Computed values

* silanol-terminated SiO2(101) in the α-cristobalite structure, αOH = 4.9 OH/nm² (single silanols only), reaction O-H* + CrCp2 → O-Cr(C5H5)* + CpH (first ligand exchange), 1.63 nm² cell: RPBE//r²SCAN+rVV10 (remark: r2SCAN+rVV10 missed its lab check on barriers; a spin crossing wasn't calculated; the path ends above the lowest product, and the step's own rise may be far lower) energetic span δE, max(Ej − Ei) with state j after state i, desorption included 1.41 eV
* clean GaAs(111)B-(2×2) surface, reaction CBr4(g) → CBr3* + Br* (dissociative adsorption) at two atoms of one trimer (bare As and bare As), 1.66 nm² cell: HSE06-D3(BJ)//r²SCAN+rVV10 (remark: r2SCAN+rVV10 missed its lab check on barriers; a structure isn't fully relaxed; the path was followed in a higher electronic state) forward activation energy, maximum minimum-to-transition-state rise 1.56 eV, energy of the transition state above the separated reactants 0.81 eV, activation energy of the reverse step, largest rise from a minimum to a saddle 2.10 eV, maximum uphill energy along the reaction pathway, from any state to any later one 1.56 eV